Simulation summary

[HSE] RhSrBaGe (R3m), neutral Ba monovacancy (V_Ba), 28-site supercell, all Δμ = 0 relative to the elemental phases (remark: doubtful: it includes the strain energy of another functional's geometry): formation energy = 1.90 eV
[r²SCAN+rVV10] Al2GaInO6 (R3m), Ge incorporated on the Ga sublattice (Ge_Ga), 1 of 4 replaced: calculated widest band gap in the vicinity of the Fermi level = 2.645 eV, calculated ε(lowest unoccupied) − ε(highest occupied) = 0.000 eV
[r²SCAN+D3(BJ)] GaSF (Pnnm): effective mass of electrons = 0.35 m_e
[r²SCAN] Pb4Sn4Se3Te5 (Cm): length of lattice vector a = 15.45 Å, lattice parameter b = 8.923 Å, c-axis length = 7.851 Å